ScTiCo2 in P4/mmm
functional: PET-OMat-S (machine-learned potential)
E_form: -0.39 eV per atom

I₆In₂Sn in R3
functional: r²SCAN+D3(BJ)
V/N: 43.6 Å³/atom

Ni3Au in P63/mmc
functional: LDA (VWN)
mean density of states in a window of roughly ±0.2 eV centred on EF: 1.918 states/eV per atom
degree of spin polarisation around EF: -76.50 %
maximum atom-resolved spin moment: 0.517 Bohr magnetons

AgSe₂Y in P-42₁m
functional: HSEsol
calculated direct gap Eg,dir: 1.794 eV

Ga₃La₂Ni₄Zn in P-4m2, +2.4% uniaxial strain parallel to [110]
functional: TPSS
mean density of states in a window of roughly ±0.2 eV centred on EF: 0.779 states/eV per atom

MgN₂W in P6₃/mmc, +1% equibiaxial strain in (0001)
functional: PBEsol
V/N: 9.8 Å³/atom

Ca₂CuO₆W in C2/m
functional: r²SCAN
magnetization M: 0.10 μB per atom

Ba5ZnCd5 in Amm2, -1% biaxial strain in the (001) plane
functional: r²SCAN
V/N: 35.2 Å³/atom

As₅B₆Sb in Pm
functional: v2-sregTM
hole conductivity effective mass (directional harmonic mean): 0.239 m₀
median optical transition energy: 5.458 eV

C₅FeO₅ in C2/c
functional: rev-vdW-DF2
calculated direct gap Eg,dir: 3.571 eV

CoGaRuZr in P-42m
functional: WC
magnetization M: 0.02 μB per atom

ordered Cd₀.₅Hg₀.₅S in P4/mmm
functional: LDA
Debye temperature derived from elastic moduli: 264.4 K

InAl3NAs3 in P3m1
functional: r²SCAN
remark: doubtful: the cell is unstable against strain in DFT
elastic stiffness constant C11: -23.36 GPa
elastic stiffness constant C12: 204.1 GPa
elastic stiffness constant C13: 48.38 GPa
elastic stiffness constant C33: 174.4 GPa
elastic stiffness constant C44: 28.65 GPa

bromine azide in Cmc2₁, at 4 GPa
functional: HSE06+D3
calculated direct gap Eg,dir: 2.985 eV
hole conductivity effective mass (directional harmonic mean): 4.229 m₀

NiCo6Ge in P-6m2
functional: HSE06
magnetization M: 1.50 μB per atom

trimanganese silicide in P6₃/mmc, lattice fixed to that of Mn₃Ge
functional: r²SCAN
remark: doubtful
μ_orb of the most magnetic element: 0.001 Bohr magnetons